DFT results

Compound; Case; Functional; Remark; Result
nitrided SiO₂ on Si(001); Si dangling bond (backed by three Si, a centre of the Pb family) near the interface, 1.0 Å into the Si from interface 1, total charge 0, reaction: Si• + H2 → Si-H + H; HSE; "one path at one site in one model; the released atom ends up bonded, not free; this method missed its lab check"; "energy change from the isolated neutral dangling bond and gaseous H₂ to the initial state 0.79 eV; relative energy of the transition state (zero: separated neutral dangling bond and H₂ gas molecule) 1.09 eV; final-state energy relative to the isolated neutral dangling bond and gas-phase H₂ 0.81 eV; reaction energy from isolated reactants to isolated products 1.30 eV"
germanium dangling bond with two Si back-bonds and one Ge back-bond near the SiO₂/Si₀.₅Ge₀.₅(001) interface, Si₀.₅Ge₀.₅ relaxed; 1.4 Å into the Si0.5Ge0.5 from interface 1, total charge 0, reaction: Ge• + H2 → Ge-H + H; HSE; "one path at one site in one model; the released atom ends up bonded, not free; an end point may not be fully relaxed; this method missed its lab check"; "energy change from the isolated neutral dangling bond and gaseous H₂ to the initial state 0.25 eV; relative energy of the transition state (zero: separated neutral dangling bond and H₂ gas molecule) 1.62 eV; final-state energy relative to the isolated neutral dangling bond and gas-phase H₂ 0.67 eV; reaction energy from isolated reactants to isolated products 1.49 eV"
SiO₂/Si₀.₇₅Ge₀.₂₅(001) strained to Si; Si dangling bond (backed by two Si and one Ge, a centre of the Pb family) near the interface, 0.9 Å into the Si0.75Ge0.25 from interface 1, total charge 0, reaction: Si• + H2 → Si-H + H; HISS; "one path at one site in one model; the released atom ends up bonded, not free; the same calculation in HSE06 missed its lab check"; "energy change from the isolated neutral dangling bond and gaseous H₂ to the initial state 0.09 eV; relative energy of the transition state (zero: separated neutral dangling bond and H₂ gas molecule) 1.16 eV; reaction energy from isolated reactants to isolated products 1.02 eV"
an N dangling bond (backed by two Si and one Ga) near the interface of Si3N4 on the polar faces of GaN; 1.1 Å into the amorphous Si3N4 from interface 1, the Ga face, (0001), of GaN against Si3N4, total charge 0, reaction: N• + H2 → N-H + H; r2SCAN+rVV10; "one path at one site in one model; the released atom ends up bonded, not free; not checked against measurements"; "energy change from the isolated neutral dangling bond and gaseous H₂ to the initial state 1.71 eV; relative energy of the transition state (zero: separated neutral dangling bond and H₂ gas molecule) 1.90 eV; reaction energy from isolated reactants to isolated products 0.60 eV"
threefold-coordinated C atom with one dangling bond and three Si neighbours, near the interface between SiO₂ and the polar (0001) and (000-1) faces of 4H-SiC (model no. 2); 0.8 Å into the 4H-SiC from interface 2, the C face, (000-1), of 4H-SiC against SiO2, total charge 0, reaction: C• + H2 → C-H + H; RPBE; "one path at one site in one model; the same calculation in HSE06 missed its lab check"; "energy change from the isolated neutral dangling bond and gaseous H₂ to the initial state 0.31 eV; relative energy of the transition state (zero: separated neutral dangling bond and H₂ gas molecule) 1.30 eV; final-state energy relative to the isolated neutral dangling bond and gas-phase H₂ 0.55 eV; reaction energy from isolated reactants to isolated products 0.47 eV"
an As dangling bond (backed by one Al, one Ga and one In) near the interface of Al2O3 on As-terminated In0.5Ga0.5As(001); 1.1 Å into the In0.5Ga0.5As from interface 1, the upper As-terminated (001) face of In0.5Ga0.5As against Al2O3, total charge 0, reaction: As• + H2 → As-H + H; r²SCAN; "one path at one site in one model; the released atom ends up bonded, not free; not checked against measurements"; "energy change from the isolated neutral dangling bond and gaseous H₂ to the initial state 0.31 eV; relative energy of the transition state (zero: separated neutral dangling bond and H₂ gas molecule) 1.00 eV; final-state energy relative to the isolated neutral dangling bond and gas-phase H₂ 0.00 eV; reaction energy from isolated reactants to isolated products 1.83 eV"
near-interface trivalent silicon (two N back bonds, one O back bond), Si₄O₅N₂ on Si(001); 1.9 Å into the amorphous Si4O5N2 from interface 1, total charge 0, reaction: Si• + H2 → Si-H + H; r2SCAN+rVV10; "one path at one site in one model; not checked against measurements"; "energy change from the isolated neutral dangling bond and gaseous H₂ to the initial state -0.13 eV; relative energy of the transition state (zero: separated neutral dangling bond and H₂ gas molecule) 0.48 eV; final-state energy relative to the isolated neutral dangling bond and gas-phase H₂ 0.37 eV; reaction energy from isolated reactants to isolated products 0.54 eV"
unsaturated Ge bond with Ge_2Si back-bonds near the SiO₂/Si₀.₂₅Ge₀.₇₅(001) interface, Si₀.₂₅Ge₀.₇₅ being strain-free; 0.5 Å into the Si0.25Ge0.75 from interface 2, total charge 0, reaction: Ge• + H2 → Ge-H + H; HSE; "one path at one site in one model; the released atom ends up bonded, not free; this method missed its lab check"; "energy change from the isolated neutral dangling bond and gaseous H₂ to the initial state 0.01 eV; reaction energy from isolated reactants to isolated products 1.35 eV"
Ge dangling bond backed by two O and one Ge near the GeO₂/Ge(001) interface (model 2); 1.1 Å into the amorphous GeO2 from interface 1, total charge 0, reaction: Ge• + H2 → Ge-H + H; LC-ωPBE; "one path at one site in one model; not checked against measurements"; "energy change from the isolated neutral dangling bond and gaseous H₂ to the initial state 0.12 eV; relative energy of the transition state (zero: separated neutral dangling bond and H₂ gas molecule) 1.20 eV; reaction energy from isolated reactants to isolated products 1.09 eV"
a Si dangling bond (backed by two Ge and one Si) near the interface of HfO2/SiO2 on Si0.75Ge0.25(001) strained to Si; 0.6 Å into the Si0.75Ge0.25 from interface 4, the lower (001) face of Si0.75Ge0.25 against SiO2, total charge 0, reaction: Si• + H2 → Si-H + H; RPBE; "one path at one site in one model; the released atom ends up bonded, not free; an end point may not be fully relaxed; the same calculation in HSE06 missed its lab check"; "energy change from the isolated neutral dangling bond and gaseous H₂ to the initial state 0.62 eV; relative energy of the transition state (zero: separated neutral dangling bond and H₂ gas molecule) 1.70 eV; reaction energy from isolated reactants to isolated products 1.49 eV"
unsaturated bond on a Si atom bonded to three N atoms, close to the interface of Si₃N₄ on the polar faces of Al₀.₂₅Ga₀.₇₅N; 1.0 Å into the amorphous Si3N4 from interface 2, the N face, (000-1), of Al0.25Ga0.75N against Si3N4, total charge 0, reaction: Si• + H2 → Si-H + H; r2SCAN+rVV10; "one path at one site in one model; not checked against measurements"; "energy change from the isolated neutral dangling bond and gaseous H₂ to the initial state 0.00 eV; relative energy of the transition state (zero: separated neutral dangling bond and H₂ gas molecule) 0.58 eV; reaction energy from isolated reactants to isolated products 0.68 eV"
a C dangling bond (backed by three C) near the interface of SiO2 on diamond(111); 0.7 Å into the diamond from interface 1, total charge 0, reaction: C• + H2 → C-H + H; r2SCAN+rVV10; "one path at one site in one model; not checked against measurements"; "energy change from the isolated neutral dangling bond and gaseous H₂ to the initial state -0.13 eV; relative energy of the transition state (zero: separated neutral dangling bond and H₂ gas molecule) 0.45 eV; final-state energy relative to the isolated neutral dangling bond and gas-phase H₂ -0.02 eV; reaction energy from isolated reactants to isolated products 0.17 eV"
dangling bond on an N atom bonded to three Ga, near the HfO₂–GaN(0001) interface; 1.1 Å into the GaN from interface 2, the N face, (000-1), of GaN against HfO2, total charge 0, reaction: N• + H2 → N-H + H; RPBE; "one path at one site in one model; the start is hardly a minimum; the released atom ends up bonded, not free; not checked against measurements"; energy change from the isolated neutral dangling bond and gaseous H₂ to the initial state 1.16 eV
a Si dangling bond (backed by three Si) near the interface of HfO2/SiO2 on Si(001) (model 2); 0.6 Å into the Si from interface 1, the upper (001) face of Si against SiO2, total charge 0, reaction: Si• + H2 → Si-H + H; r2SCAN+rVV10; "one path at one site in one model; the same calculation in HSE06 missed its lab check"; "energy change from the isolated neutral dangling bond and gaseous H₂ to the initial state -0.14 eV; relative energy of the transition state (zero: separated neutral dangling bond and H₂ gas molecule) 1.02 eV; reaction energy from isolated reactants to isolated products 1.18 eV"
Si2N2O on Si(001); Si dangling bond (backed by three Si, a centre of the Pb family) near the interface, 0.8 Å into the Si from interface 1, total charge 0, reaction: Si• + H2 → Si-H + H; r²SCAN; "one path at one site in one model; the released atom ends up bonded, not free; an end point may not be fully relaxed; the path dips below its start; the same calculation in HSE06 missed its lab check"; energy change from the isolated neutral dangling bond and gaseous H₂ to the initial state 0.39 eV
three-coordinated Ge defect (2 × Ge, 1 × O neighbors) near the interface of Ge(001) with Al₂O₃; 0.9 Å into the Ge from interface 1, the upper (001) face of Ge against Al2O3, total charge 0, reaction: Ge• + H2 → Ge-H + H; HISS; "one path at one site in one model; the released atom ends up bonded, not free; not checked against measurements"; "energy change from the isolated neutral dangling bond and gaseous H₂ to the initial state 0.09 eV; relative energy of the transition state (zero: separated neutral dangling bond and H₂ gas molecule) 0.92 eV; reaction energy from isolated reactants to isolated products 1.32 eV"
unsaturated bond on a Ga atom bonded to three N atoms, close to the interface of SiO₂ on the polar faces of GaN; 0.7 Å into the GaN from interface 1, the Ga face, (0001), of GaN against SiO2, total charge 0, reaction: Ga• + H2 → Ga-H + H; HISS; "one path at one site in one model; the released atom ends up bonded, not free; the reactants have a lower arrangement; not checked against measurements"; energy change from the isolated neutral dangling bond and gaseous H₂ to the initial state 0.50 eV